crystal, space group, functional, bulk modulus B [GPa]
ordered Sr0.5Ca0.5NiAgSi2, C222, MACE-MPA-0 (machine-learned potential), 85
Hf2W3Mn, R-3m, DFT-PBEsol, 231
ordered In0.4Ga0.6N, I-4m2, DFT-PBEsol, 164
ordered PbS0.2Se0.6Te0.2, R3m, PET-OMAD-S (machine-learned potential), 47